rhombohedral ordered Ga$_{0.8}$Al$_{0.2}$P$_{0.4}$As$_{0.6}$ in R3m, No. 160 (+1% (0001) biaxial strain) was studied in LDA, where its out-of-plane strain ε$_⊥$ for the (0001) orientation equals -0.479 %.
2H-tungsten diselenide in P6$_3$/mmc, No. 194 (+2% (0001) biaxial strain) was studied in PBE+D3(BJ), where its out-of-plane strain ε$_⊥$ for the (0001) orientation equals -0.744 %.